Relaxed structures from a DFT study of the etch step (*Si)2(*SiH)SiF + HF(g) → (*Si)(*SiH)SiF2 + *SiH (HF breaking the Si-Si back bond; doped with P; P in place of a subsurface Si, two bonds from the site) on Si(100)-(2×1), with one H on each dimer atom

They can include metastable forms, forms that only their symmetry keeps from distorting, and reference structures, such as a clean host or a free molecule. Many lattices were held, and may come from another functional. Learned potentials proposed many of the starting structures, and made any amorphous part.

A slab (2 F, 24 H, 1 P and 55 Si atoms, net moment 1 μB), relaxed in r2SCAN+rVV10 with the first 32 atoms held:
82
Lattice="10.8715 0 0 0 10.8715 0 0 0 25" pbc="T T F"
H 0.806 0.806 6.005
H 6.239 0.804 6
H 1.912 1.912 6.005
H 7.35 1.914 6
H 3.524 3.524 6.005
H 8.957 3.522 6
H 4.63 4.63 6.005
H 10.068 4.632 6
H 0.804 6.239 6
H 6.242 6.242 6.005
H 7.348 7.348 6.005
H 1.914 7.35 6
H 3.522 8.957 6
H 8.959 8.959 6.005
H 4.632 10.068 6
H 10.066 10.066 6.005
Si 0 0 6.928
Si 5.436 0 6.928
Si 2.718 2.718 6.928
Si 8.154 2.718 6.928
Si 0 5.436 6.928
Si 5.436 5.436 6.928
Si 2.718 8.154 6.928
Si 8.154 8.154 6.928
Si 4.077 1.359 8.287
Si 9.513 1.359 8.287
Si 1.359 4.077 8.287
Si 6.795 4.077 8.287
Si 4.077 6.795 8.287
Si 9.513 6.795 8.287
Si 1.359 9.513 8.287
Si 6.795 9.513 8.287
Si 8.133 0.018 9.634
Si 5.471 2.693 9.642
Si 10.855 2.738 9.635
Si 8.178 5.401 9.639
Si 2.693 5.471 9.641
Si 0.018 8.133 9.634
Si 5.4 8.178 9.641
Si 2.737 10.856 9.635
Si 1.358 1.36 10.907
Si 4.07 4.071 10.899
Si 6.806 6.804 10.895
Si 9.511 9.511 10.901
Si 6.796 1.345 11.061
Si 9.521 4.074 11.056
Si 1.351 6.799 11.059
Si 4.071 9.522 11.058
P 5.437 5.435 12.145
Si 2.726 2.717 12.227
Si 8.157 8.154 12.219
Si 0.003 10.864 12.214
Si 8.162 2.709 12.426
Si 2.707 8.167 12.433
Si 10.866 5.44 12.452
Si 5.435 10.862 12.458
Si 6.707 4.171 13.598
Si 4.18 6.713 13.596
Si 9.585 1.278 13.696
Si 3.994 1.407 13.697
Si 1.404 3.991 13.691
Si 9.449 6.878 13.695
Si 6.875 9.44 13.695
Si 1.279 9.585 13.713
Si 4.948 3.216 14.833
Si 3.258 4.896 14.771
Si 7.639 5.935 14.841
Si 2.206 0.497 14.925
Si 0.503 2.195 14.913
Si 5.952 7.624 14.853
Si 10.36 8.666 14.922
Si 8.659 10.364 14.91
H 5.398 2.947 16.23
H 7.948 5.449 16.217
H 5.491 7.927 16.236
F 2.681 8.014 16.184
H 2.591 0.135 16.318
H 0.125 2.591 16.302
F 2.912 5.434 16.295
H 10.71 8.283 16.318
H 8.271 10.747 16.3
H 2.727 7.104 16.41

A slab (2 F, 24 H, 1 P and 55 Si atoms, net moment 1 μB), relaxed in r2SCAN+rVV10 with the first 32 atoms held:
82
Lattice="10.8715 0 0 0 10.8715 0 0 0 25" pbc="T T F"
H 0.806 0.806 6.005
H 6.239 0.804 6
H 1.912 1.912 6.005
H 7.35 1.914 6
H 3.524 3.524 6.005
H 8.957 3.522 6
H 4.63 4.63 6.005
H 10.068 4.632 6
H 0.804 6.239 6
H 6.242 6.242 6.005
H 7.348 7.348 6.005
H 1.914 7.35 6
H 3.522 8.957 6
H 8.959 8.959 6.005
H 4.632 10.068 6
H 10.066 10.066 6.005
Si 0 0 6.928
Si 5.436 0 6.928
Si 2.718 2.718 6.928
Si 8.154 2.718 6.928
Si 0 5.436 6.928
Si 5.436 5.436 6.928
Si 2.718 8.154 6.928
Si 8.154 8.154 6.928
Si 4.077 1.359 8.287
Si 9.513 1.359 8.287
Si 1.359 4.077 8.287
Si 6.795 4.077 8.287
Si 4.077 6.795 8.287
Si 9.513 6.795 8.287
Si 1.359 9.513 8.287
Si 6.795 9.513 8.287
Si 8.134 0.018 9.634
Si 5.472 2.693 9.64
Si 10.854 2.738 9.635
Si 8.177 5.401 9.639
Si 2.691 5.472 9.641
Si 0.017 8.134 9.634
Si 5.401 8.176 9.641
Si 2.738 10.855 9.634
Si 1.361 1.362 10.904
Si 4.071 4.071 10.894
Si 6.806 6.804 10.898
Si 9.508 9.508 10.903
Si 6.798 1.347 11.059
Si 9.522 4.076 11.057
Si 1.343 6.797 11.06
Si 4.074 9.522 11.057
P 5.435 5.433 12.143
Si 2.729 2.717 12.22
Si 8.161 8.147 12.227
Si 0 10.869 12.21
Si 8.158 2.717 12.426
Si 2.707 8.161 12.425
Si 10.86 5.44 12.46
Si 5.441 10.862 12.455
Si 6.704 4.175 13.603
Si 4.17 6.704 13.592
Si 9.576 1.277 13.695
Si 4.005 1.413 13.689
Si 1.423 4.003 13.681
Si 9.442 6.87 13.714
Si 6.877 9.44 13.694
Si 1.276 9.581 13.702
Si 4.944 3.222 14.833
Si 3.253 4.91 14.811
Si 5.934 7.63 14.845
Si 2.218 0.493 14.908
Si 0.519 2.19 14.876
Si 7.623 5.94 14.858
Si 10.364 8.659 14.926
Si 8.663 10.359 14.915
H 5.406 2.935 16.223
H 7.902 5.457 16.239
H 5.445 7.944 16.217
H 2.59 0.135 16.307
H 0.155 2.586 16.283
F 10.733 5.311 16.302
F 2.92 5.403 16.313
H 10.745 8.292 16.319
H 8.275 10.747 16.303
H 0.099 4.419 16.43
